First-principles data

| Compound | Functional | Work of separation [J/m²] | Shortest distance across [Å] | Interface dipole [eV] |
|---|---|---|---|---|
| InGaO₃(0001) grown on MnPS₃(001) | r2SCAN+rVV10 | 0.260 | 3.00 | 0.298 |